DFT results

## Ca₃SnO₄ (calcium tin oxide) (P2₁/m)
DFT (r2SCAN) results
formation energy: -2.73 eV/atom

## Cu₂ZnO₂ (copper zinc oxide) (P4₁2₁2)
PET-MAD, harmonic, on a structure that the potential relaxed and DFT didn't results
wavenumber of the lowest-lying q = 0 optical phonon computed with an ML potential (negative for an unstable mode): 72 cm⁻¹
highest Γ-point phonon frequency without LO-TO splitting (machine-learning potential): 597 cm⁻¹
lowest cell-doubling zone-boundary phonon frequency (MLIP, imaginary modes shown as negative): 48 cm⁻¹
most negative phonon frequency (MLIP, 0 if no imaginary modes): 0 cm⁻¹
maximum phonon frequency (machine-learning potential): 603 cm⁻¹
mean phonon frequency ⟨ω⟩ (MLIP): 281 cm⁻¹